First-principles data

Compound & Space group & System & Method & Remark & Result \\
\hline
TiCoPdSn & F$\bar{4}$3m & P = 15 GPa & DFT-PBE & - & N(E) within ~0.2 eV of E$_{F}$ 0.901 states/eV per atom; mean Fermi velocity ⟨v$_{F}$⟩ 2.362 10⁵ m/s \\
VInAs & C2 & - & DFT-r2SCAN & - & N(E) within ~0.2 eV of E$_{F}$ 0.539 states/eV per atom \\
Sr$_{2}$SnPbO$_{6}$ & P4/mmm & P = 4 GPa & PBE+D3(BJ) & doubtful & N(E) within ~0.2 eV of E$_{F}$ 0.020 states/eV per atom \\
Cu$_{3}$Co & Cmmm & lattice parameters set to Fe$_{3}$Co values & DFT (LDA) & doubtful & N(E) within ~0.2 eV of E$_{F}$ 0.713 states/eV per atom \\
B2 AgCd & - & - & rSCAN & - & N(E) within ~0.2 eV of E$_{F}$ 0.248 states/eV per atom; mean Fermi velocity ⟨v$_{F}$⟩ 15.63 10⁵ m/s \\
CdHgS$_{2}$ & R$\bar{3}$m & - & r2SCAN+rVV10+SOC & - & N(E) within ~0.2 eV of E$_{F}$ 0.182 states/eV per atom; mean Fermi velocity ⟨v$_{F}$⟩ 3.854 10⁵ m/s \\
CoAl & P$\bar{6}$m2 & - & r2SCAN+rVV10 & - & N(E) within ~0.2 eV of E$_{F}$ 0.483 states/eV per atom; mean Fermi velocity ⟨v$_{F}$⟩ 5.315 10⁵ m/s; spin polarization ratio near the Fermi energy -40.95 %; largest local magnetic moment (spin contribution) 1.022 μ_B \\
MgHgCu & Imma & - & DFT (LDA) & - & N(E) within ~0.2 eV of E$_{F}$ 0.315 states/eV per atom \\
PtBi$_{2}$ & P31m & -1.5% (0001) biaxial strain & DFT-r2SCAN & - & N(E) within ~0.2 eV of E$_{F}$ 0.320 states/eV per atom; mean in-plane normal stress in the tension-positive convention -1.578 GPa \\
Ni2In-type Mg$_{2}$Sn & - & - & DFT (LDA) & doubtful & N(E) within ~0.2 eV of E$_{F}$ 0.358 states/eV per atom \\
TaMo$_{2}$ & Fmmm & lattice parameters set to WMo$_{2}$ values & DFT (LDA) & - & N(E) within ~0.2 eV of E$_{F}$ 0.513 states/eV per atom; mean Fermi velocity ⟨v$_{F}$⟩ 7.797 10⁵ m/s \\
Ba$_{2}$MnVO$_{6}$ & Pmm2 & - & DFT (LDA) & - & N(E) within ~0.2 eV of E$_{F}$ 0.230 states/eV per atom; spin polarization ratio near the Fermi energy -4.14 %; largest local magnetic moment (spin contribution) 3.007 μ_B \\